With r2SCAN+rVV10, we obtain for 5-atom Al cluster on α-cristobalite SiO$_2$(101) with 4.9 F per 100 Å² (unreacted adsorbed state) (remark: this method missed its lab check; rests on an intact structure that is metastable against reacting with the surface; the flat form isn't level) an energy of the heaped or upright form less the flat-lying form of 0.07 eV.
With r2SCAN+rVV10, we obtain for a cluster of 5 Mn atoms on the clean Ti termination of TiN(111) (unreacted adsorbed state) (remark: this method missed its lab check; the slab's magnetism may be an artefact) an energy of the heaped or upright form less the flat-lying form of 0.96 eV.
Calculations on a 3-atom Co cluster on the bare, p(2×2)-reconstructed Si(100) surface with buckled dimers (unreacted adsorbed state) with rev-vdW-DF2 (remark: the same calculation in r2SCAN+rVV10 missed its lab check; an atom lies within the surface; rests on an intact structure that is metastable against reacting with the surface; the flat form isn't level) yield an energy of the heaped or upright form less the flat-lying form of -0.97 eV.